Simulation summary

At the hybrid DFT (HSE06) level, a BaCuBSe<sub>3</sub>(100) slab (space group C2/m, No. 12) (15.4 Å film) (remark: doubtful: the cells may differ in a second way, such as a distortion that only some of them made, so their differences needn't come from the stated change) shows an ionization potential (IP) of 4.39 eV. According to r2SCAN+SOC, SrAgGa<sub>6</sub> (space group P4/mmm, No. 123) has a formation energy from the elements of -0.29 eV per atom. At the DFT-LDA level, Co<sub>Mn</sub> in Cu3Au-type MnPt<sub>3</sub> (25% Co) shows an electronic density of states near the Fermi level (within about 0.4 eV) of 1.079 states/eV per atom, a spin polarization near the Fermi level of -0.33 %, a total spin moment m<sub>s</sub> of the cell of 15.28 μB and a max. atomic spin moment m<sub>s</sub> of 3.507 μB. At the DFT (PBEsol) level, Co<sub>Ru</sub> in RuCuAl<sub>3</sub> (space group I4mm, No. 107) (1 in 5) shows a substitution energy of 0.83 eV. According to PET-MAD-S 1.6 (machine-learned potential), In<sub>2</sub>Ga<sub>5</sub>P<sub>3</sub>Sb<sub>4</sub> (space group R3m, No. 160) has an elastic modulus C<sub>44</sub> of 28.45 GPa, a Poisson's ratio (Voigt–Reuss–Hill average) of 0.264 and a Vickers hardness predicted by an empirical model of 4.847 GPa. According to DFT (r2SCAN), Mo8Co3Ir5 (space group Fmm2) has a cell volume per atom of 14.1 Å3/atom. According to DFT (r2SCAN), a neutral S interstitial in MgS (space group F-43m) (54-atom cell) has a greatest distance moved by any host atom of 1.069 Å. According to DFT (r2SCAN), Ca<sub>3</sub>In<sub>4</sub>Ge<sub>2</sub> (space group P31m, No. 157) has a unit cell dimension a of 7.605 Å and a unit-cell edge length c of 4.538 Å. At the DFT (r2SCAN) level, a CdHgZnTe<sub>3</sub>(11-20) slab (space group P3m1, No. 156) (4.5 Å film) shows a theoretical lowest direct bandgap of 2.119 eV. At the DFT (PBEsol) level, Sc6As5Se (space group C2/m) shows a Debye temperature Θ<sub>D</sub> from the average sound velocity of 422.7 K. At the DFT (r2SCAN) level, Ta<sub>3</sub>TiV<sub>2</sub>C<sub>6</sub> (space group P3m1, No. 156) shows a unit cell dimension a of 3.081 Å and a unit-cell edge length c of 14.96 Å. According to PET-OMAD-S (machine-learned potential), Ca<sub>3</sub>Zn<sub>2</sub>Ge<sub>4</sub> (space group C2/m, No. 12) has a cell volume per atom of 20.6 Å3/atom.